Calculated properties

| Compound | Space group | Method | Maximum PM-phase persistent d-shell moment [μ_B] | Maximum short-time (τ = 0) d-shell moment [μ_B] | QP mass enhancement |
|---|---|---|---|---|---|
| NbW2Mo | Immm | PBEsol+DMFT | 0.060 | 1.723 | 1.040 |